Calculated properties

gas-phase reaction ReO3(OMe) → ReO3 + OMe
functional: a collision-limit estimate on r2SCAN-D4//PBE0-D3(BJ)
remark: not checked against measurements
log10 of an upper bound on the high-pressure rate constant in s⁻¹ (200 °C): -25.4
log10 of an upper bound on the high-pressure rate constant in s⁻¹ (300 °C): -17.7
log10 of an upper bound on the high-pressure rate constant in s⁻¹ (400 °C): -12.3

gas-phase reaction GaH2(NHMe) → GaH2 + NHMe
functional: a collision-limit estimate on ωB97M-V//PBE0-D3(BJ)
remark: not checked against measurements
log10 of an upper bound on the high-pressure rate constant in s⁻¹ (200 °C): -21.0
log10 of an upper bound on the high-pressure rate constant in s⁻¹ (300 °C): -14.2
log10 of an upper bound on the high-pressure rate constant in s⁻¹ (400 °C): -9.3

the gas-phase reaction CBr3 → CBr2 + Br
functional: a collision-limit estimate on CCSD(T)//PBE0-D3(BJ)
remark: not checked against measurements
log10 of an upper bound on the high-pressure rate constant in s⁻¹ (200 °C): -7.6
log10 of an upper bound on the high-pressure rate constant in s⁻¹ (300 °C): -3.5
log10 of an upper bound on the high-pressure rate constant in s⁻¹ (400 °C): -0.5

gas-phase reaction [Ag(iPr-fmd)]2 → 2 Ag(iPr-fmd), iPr-fmd: N,N'-diisopropylformamidinato
functional: a collision-limit estimate on ωB97M(2)//PBE0-D3(BJ)
remark: not checked against measurements
log10 of an upper bound on the high-pressure rate constant in s⁻¹ (200 °C): -19.4
log10 of an upper bound on the high-pressure rate constant in s⁻¹ (300 °C): -12.4
log10 of an upper bound on the high-pressure rate constant in s⁻¹ (400 °C): -7.4

gas-phase reaction SiH2(NMe2)2 → SiH(NMe2)2 + H
functional: a collision-limit estimate on ωB97M-V//PBE0-D3(BJ)
remark: not checked against measurements
log10 of an upper bound on the high-pressure rate constant in s⁻¹ (200 °C): -25.9
log10 of an upper bound on the high-pressure rate constant in s⁻¹ (300 °C): -18.4
log10 of an upper bound on the high-pressure rate constant in s⁻¹ (400 °C): -13.1

the gas-phase reaction W(NtBu)2Me2 → W(NtBu)2Me + Me
functional: a collision-limit estimate on r2SCAN-D4//PBE0-D3(BJ)
remark: not checked against measurements
log10 of an upper bound on the high-pressure rate constant in s⁻¹ (200 °C): -15.8
log10 of an upper bound on the high-pressure rate constant in s⁻¹ (300 °C): -9.8
log10 of an upper bound on the high-pressure rate constant in s⁻¹ (400 °C): -5.6

gas-phase reaction Mg(acac)2(NMe3) → Mg(acac)2 + NMe3, acac: acetylacetonato
functional: a collision-limit estimate on PBE0-D3(BJ)
remark: not checked against measurements; at the collision or kT/h limit
log10 of an upper bound on the high-pressure rate constant in s⁻¹ (400 °C): 13.1

gas-phase reaction BCl2(NMe2) → BCl2 + NMe2
functional: a collision-limit estimate on r2SCAN-D4//PBE0-D3(BJ)
remark: not checked against measurements
log10 of an upper bound on the high-pressure rate constant in s⁻¹ (200 °C): -33.3
log10 of an upper bound on the high-pressure rate constant in s⁻¹ (300 °C): -24.0
log10 of an upper bound on the high-pressure rate constant in s⁻¹ (400 °C): -17.5